Simulation summary

intermetallic NiFe, (101) film, with a thickness of about 10 Å
functional: DFT-LDA
average DOS within approximately ±0.2 eV of the Fermi level: 0.973 states/eV per atom
spin polarisation near the Fermi level: -42.07 %
max. atomic spin moment m_s: 2.608 μ_B

MoGeSi (I4mm), (110) surface, 4.6 Å film
functional: DFT-LDA
average DOS within approximately ±0.2 eV of the Fermi level: 0.769 states/eV per atom

NbP (niobium phosphide) (P6̄m2, #187), (112̄0)-oriented surface, 8.2 Å slab
functional: MS2
average DOS within approximately ±0.2 eV of the Fermi level: 0.493 states/eV per atom

Co2AsI (P-6m2)
functional: BLYP
average DOS within approximately ±0.2 eV of the Fermi level: 0.819 states/eV per atom
Fermi-surface average of v_F: 2.856 10⁵ m/s

CGePb₂ (112̄0) (R3m, #160), 8.2 Å slab
functional: r²SCAN+SOC
remark: doubtful
average DOS within approximately ±0.2 eV of the Fermi level: 0.429 states/eV per atom

TiBr₃ (titanium bromide) (R3̄, #148)
functional: r2SCAN meta-GGA
average DOS within approximately ±0.2 eV of the Fermi level: 0.718 states/eV per atom
spin polarisation near the Fermi level: 100 %
max. atomic spin moment m_s: 0.919 μ_B

fcc Co (001), 5.2 Å slab
functional: revPBE
average DOS within approximately ±0.2 eV of the Fermi level: 1.409 states/eV per atom
spin polarisation near the Fermi level: -78.69 %
max. atomic spin moment m_s: 1.895 μ_B

TiMoN₂ (titanium molybdenum nitride) (P3̄m1, #164), (101̄0)-oriented surface, 9.8 Å slab
functional: DFT-LDA
average DOS within approximately ±0.2 eV of the Fermi level: 0.442 states/eV per atom

Pd4Ni2Si3 (Amm2)
functional: GGA-PBE
average DOS within approximately ±0.2 eV of the Fermi level: 0.229 states/eV per atom

IrPd₂NiGe₂ (iridium palladium nickel germanide) (P4̄m2, #115), (001)-oriented surface, 6.4 Å slab
functional: r²SCAN+rVV10
average DOS within approximately ±0.2 eV of the Fermi level: 0.599 states/eV per atom

CoWP (Pnma), (001) surface, 10.0 Å film
functional: r2SCAN meta-GGA
remark: doubtful: the average over energy may be far from the value at the Fermi level itself, and can even change the other way
average DOS within approximately ±0.2 eV of the Fermi level: 0.575 states/eV per atom

intermetallic MnFe₂ (001) (Fmmm, #69), 11.9 Å slab
functional: GGA-PBEsol
average DOS within approximately ±0.2 eV of the Fermi level: 1.259 states/eV per atom
spin polarisation near the Fermi level: 32.92 %
max. atomic spin moment m_s: 2.221 μ_B

VCoNiSi6 (I4mm), (100) surface, 3.6 Å film
functional: r2SCAN meta-GGA
average DOS within approximately ±0.2 eV of the Fermi level: 0.440 states/eV per atom

rutile-type IrO₂ (100), 11.4 Å slab
functional: GGA-PBEsol
average DOS within approximately ±0.2 eV of the Fermi level: 0.829 states/eV per atom

CaGa2 (P63/mmc), (10-10) surface, 3.8 Å film
functional: DFT-LDA
average DOS within approximately ±0.2 eV of the Fermi level: 0.618 states/eV per atom

CoNiSi₄ (cobalt nickel silicide) (R3̄m, #166)
functional: GGA-PBE
average DOS within approximately ±0.2 eV of the Fermi level: 0.182 states/eV per atom

intermetallic MoRu (110) (Pm3̄m, #221), 8.8 Å slab
functional: GGA-PBEsol
remark: doubtful: the cells may differ in a second way, such as a distortion that only some of them made, so their differences needn't come from the stated change
average DOS within approximately ±0.2 eV of the Fermi level: 1.179 states/eV per atom

HfSnSe₄ (hafnium tin selenide) (P2/m, #10)
functional: GGA-PBE
average DOS within approximately ±0.2 eV of the Fermi level: 0.227 states/eV per atom

intermetallic CoPd (101̄0) (R3̄m, #166), 4.6 Å slab
functional: GGA-PBEsol
average DOS within approximately ±0.2 eV of the Fermi level: 1.277 states/eV per atom
spin polarisation near the Fermi level: -76.02 %
max. atomic spin moment m_s: 1.990 μ_B

NiSe (nickel selenide) (P4/nmm, #129), sheet, number of layers: 2
functional: DFT-LDA
average DOS within approximately ±0.2 eV of the Fermi level: 1.105 states/eV per atom

ordered Ta₀.₅Nb₀.₅C (P6̄m2, #187)
functional: GGA-PBE
average DOS within approximately ±0.2 eV of the Fermi level: 0.810 states/eV per atom
Fermi-surface average of v_F: 3.578 10⁵ m/s

Sb₂SiZn (112̄0) (R3m, #160), 10.7 Å slab
functional: r²SCAN+SOC
average DOS within approximately ±0.2 eV of the Fermi level: 0.194 states/eV per atom

Zr3WRu2Si3 (Amm2), (010) surface, 5.9 Å film
functional: GGA-PBE
average DOS within approximately ±0.2 eV of the Fermi level: 0.955 states/eV per atom

SrNi₂Ge₂ (strontium nickel germanide) (I4/mmm, #139)
functional: GGA-PBE
average DOS within approximately ±0.2 eV of the Fermi level: 0.644 states/eV per atom

intermetallic NaHg₂, (10-10) film, thickness ≈ 14 Å, In substituted for the outermost Hg
functional: BLYP
average DOS within approximately ±0.2 eV of the Fermi level: 0.483 states/eV per atom

marcasite FeTe2 (Pnnm), (010) surface, 9.2 Å film
functional: GGA-PBEsol
remark: doubtful
average DOS within approximately ±0.2 eV of the Fermi level: 0.892 states/eV per atom

NbW₃C₄ (niobium tungsten carbide) (Imm2, #44), (100)-oriented surface, 5.9 Å slab
functional: GGA-PBE
average DOS within approximately ±0.2 eV of the Fermi level: 0.604 states/eV per atom

LaB6 (Pm-3m), (110) surface, 11.7 Å film
functional: DFT-LDA
average DOS within approximately ±0.2 eV of the Fermi level: 0.217 states/eV per atom

Ge₂Si₂TiZr (100) (C2, #5), 4.4 Å slab
functional: rSCAN
average DOS within approximately ±0.2 eV of the Fermi level: 0.387 states/eV per atom

intermetallic NdY (112̄0) (R3̄m, #166), 3.6 Å slab
functional: GGA-PBE
remark: not the ground state
average DOS within approximately ±0.2 eV of the Fermi level: 3.532 states/eV per atom
spin polarisation near the Fermi level: 47.89 %
max. atomic spin moment m_s: 3.457 μ_B

intermetallic CoAuIn₄ (112̄0) (R3̄m, #166), 6.8 Å slab
functional: r2SCAN meta-GGA
average DOS within approximately ±0.2 eV of the Fermi level: 0.650 states/eV per atom

hexagonal close-packed Ni (101̄0), 8.5 Å slab
functional: GGA-PBEsol
average DOS within approximately ±0.2 eV of the Fermi level: 1.754 states/eV per atom
spin polarisation near the Fermi level: -80.18 %
max. atomic spin moment m_s: 0.738 μ_B